Calculated properties

With RPBE//rev-vdW-DF2, we obtain for NH2NH adsorbed on Ru(0001) precovered with 1.9 acac per nm² (1.59 nm² cell, acac: acetylacetonate) (remark: the same calculation in rev-vdW-DF2 missed its lab check on clean surfaces; the clean surface's cell may differ in width) a change in adsorption energy from the clean surface (positive if weaker) of 0.45 eV. With RPBE//rev-vdW-DF2, we obtain for cyclo[C(CH2)CHCHCHCHCH] adsorbed on Mo(110) precovered with 9.1 O per nm² (slab cell with a surface area of 1.75 nm²) (remark: the same calculation in rev-vdW-DF2 missed its lab check on clean surfaces; the clean surface's cell may differ in width) a change in adsorption energy from the clean surface (positive if weaker) of 1.69 eV.